Computed values

Formula & Case & Theory & Distance between Al and its 3 nearest O neighbours [angstrom] & k_stretch(Al–O) for the 3 nearest O atoms [eV/Å²] & Distance between Al and its nearest Mg neighbour [angstrom] & Al–Mg stretching force constant for the nearest Mg atom [eV/Å²] \\
\hline
rocksalt MgO & interstitial Al atom (Alᵢ), charge +1 & DFT-r2SCAN & 1.80 & 12.5 & 2.23 & 15.4 \\